formula	space group	case	theory	remark	result
aluminum phosphide	P4_2/mnm, #136	(100) biaxial strain, ε = +1.5%	GFN1-xTB (tight binding)	-	elastic strain energy 3.107 meV per atom; half-trace of the in-plane stress tensor (compression negative) 1.510 GPa
TiMo3S2Se6	P3m1	-4.5% biaxial strain in the (0001) plane, other dimensions held	GFN1-xTB (tight binding)	doubtful: it relaxed to a cell whose proportions differ from the given one's by over 8%	elastic strain energy 41.46 meV per atom; half-trace of the in-plane stress tensor (compression negative) -8.291 GPa
Ga1 Mg2 N4 P1	Pmn2_1, #31	(001) biaxial strain, ε = -0.8%	DFT (r2SCAN)	-	elastic strain energy 1.646 meV per atom; half-trace of the in-plane stress tensor (compression negative) -3.043 GPa
cesium hexafluoroaurate	R-3, #148	(10-10) biaxial strain, ε = -2%	DFT (r2SCAN)	-	elastic strain energy 1.612 meV per atom; half-trace of the in-plane stress tensor (compression negative) -0.757 GPa
As2 Co1 La1 Ni1	I-4m2, #119	-2% axial strain in the [001] direction	MACE-MPA-0 (machine-learned potential)	-	elastic strain energy 1.453 meV per atom; σ (uniaxial, tension positive) -1.462 GPa
alpha-quartz germanium dioxide	-	+2.25% shear deformation between [1-100] and [11-20]	MACE-MPA-0+D3(BJ) (machine-learned potential)	-	elastic strain energy 0.466 meV per atom; shear stress 0.480 GPa
Sb2S2Se	R-3m	-2.25% biaxial strain in the (0001) plane	optB86b-vdW	doubtful	elastic strain energy 8.255 meV per atom
As2 Sn2 Te5	P-3m1, #164	(0001) plane strained biaxially by +2%, remaining dimensions unchanged	r²SCAN+rVV10	-	elastic strain energy 7.869 meV per atom; half-trace of the in-plane stress tensor (compression negative) 2.026 GPa
Ga2 In3 P4 Sb1	R3m, #160	(0001) biaxial strain, ε = -0.8%	PET-OMAD-S (machine-learned potential)	-	elastic strain energy 1.116 meV per atom; half-trace of the in-plane stress tensor (compression negative) -0.937 GPa
marcasite-type iron diselenide	Pnnm, #58	(010) plane strained biaxially by +3%, remaining dimensions unchanged	DFT (PBEsol)	-	elastic strain energy 28.53 meV per atom; half-trace of the in-plane stress tensor (compression negative) 9.012 GPa
Cd3 Hg2 S4 Se1	R3m, #160	(0001) biaxial strain, ε = +1%	Stillinger-Weber (force field)	-	elastic strain energy 1.928 meV per atom; half-trace of the in-plane stress tensor (compression negative) 1.188 GPa
Ag1 As1 O4 Zn1	I-4, #82	(001) plane strained biaxially by +1.5%, remaining dimensions unchanged	DFT (PBEsol)	-	elastic strain energy 2.795 meV per atom; half-trace of the in-plane stress tensor (compression negative) 2.002 GPa